[HSE06 hybrid DFT] monoclinic hafnium dioxide, Li(Hf) center, total magnetic moment 0 μB for q = -1 and 1 μB for q = -2, metastable configuration at q = -2 (remark: one charge is never the lowest (negative U); the carrier changes its orbital on the way; one vibration describes it poorly; the host also self-traps holes; from an extrapolated curve; such barriers missed their lab check, and real ones can be far lower): classical barrier for hole capture at charge state -2 (configuration-coordinate diagram) = 0.45 eV, nonradiative hole capture barrier in the Marcus approximation, charge state -2 before capture = 0.14 eV